Computed values

wurtzite aluminium nitride (No. 186), Os on the Al site, charge -1, spin 1, about C3v symmetry, nucleus: N with 3 Al at 1.87 Å and 1 Os at 2.17 Å, 2.17 Å from the atom with the most spin
functional: PBEsol on HSE06 geometries
¹⁴N isotropic hyperfine coupling constant: -0.77 MHz
axial part b of the ¹⁴N hyperfine interaction (A∥ = a_iso + 2b): -0.37 MHz
¹⁴N NQCC: 2.09 MHz
local spin population from Voronoi analysis: 0.034 electrons